HSE gives SnSi₃ (space group Imm2) (uniaxial strain ∥ [001]: +0.8%) a maximum first-shell Si–neighbour separation r_max of 2.569 Å and a mean transverse strain ε_trans of -0.156 %.

MACE-MPA-0 (machine-learned potential) predicts that Mg₅CdHfO₈ (space group Immm) has a ΔH_f of -2.65 eV/atom.

GGA-PBEsol gives Rb₂Cd₂SSe₂ (space group C2/m) a lowest q = 0 optical phonon frequency ν_opt (minus sign if imaginary) of 27.39 cm⁻¹.

HSE gives BaSrSn₂S₄ (space group P2/m) (fixed BaSrSn₂Se₄ cell) a calculated smallest direct gap of 1.966 eV.

r2SCAN0 predicts that Rb2TlInO4 (space group P2/m) (-1% biaxial strain in the (010) plane) has a calculated E_g of 3.48 eV.

SevenNet-0+D3(BJ) (machine-learned potential) gives SrHfO₃ (space group C2/m) a cell volume per atom of 15.1 Å3/atom.

GGA-PBEsol predicts that BaSrAuSb (space group F4̄3m) has a lowest q = 0 optical phonon frequency ν_opt (minus sign if imaginary) of 41.53 cm⁻¹ and a linear birefringence (e-ray index minus o-ray index) of 0.000.

HSE predicts that dolomite-type SrMgC₂O₆ ((0001) plane strained biaxially by -1%) has a calculated E_g of 7.05 eV.

PET-OMAD-S (machine-learned potential) gives CaMgRh₂N₂ (space group P4/mmm) a cell volume per atom of 13.8 Å3/atom.

DFT-LDA predicts that PdIn (space group P63/mmc) has a cell volume per atom of 19.1 Å3/atom.

AM05 gives Mn₂SiSe₄ (space group Cmmm) (remark: doubtful: it includes the strain energy of another functional's geometry) a ΔH_f of -0.32 eV/atom.

HSEsol predicts that Rb₂HfCl₂I₄ (space group C2/m) (uniaxial strain ∥ [100]: +0.5%) (remark: without LO-TO splitting) has an ω_max(Γ) of 298 cm⁻¹.